First-principles data

crystal & case & theory & remark & areal density of Sc(film)–Zr(electrode) contacts [per nm²] & minimum Sc(film)–Zr(electrode) interatomic distance d_min [Å] & interatomic distance averaged over Sc(film)···Zr(electrode) contacts [Å] \\
\hline
ZrN/Ga0.67Sc0.33N/ZrN stack in short circuit ((0001)-oriented wurtzite film, Zr-terminated (111) electrodes) & 8 cation planes thick, ordered alloy with zigzag chains of the rarer cation, rock-salt ZrN strained to fit the film, single domain, at the interface that the polarization points away from & r2SCAN+rVV10 & not checked against measurements; an interface reacted & 10.6 & 3.09 & 3.10 \\